Simulation summary

Na2LiInBr2Cl4 (space group P1, #1) by LDA => mixing energy relative to Na2LiInBr6 and Na2LiInCl6 in the R3 structure -1.591 meV per atom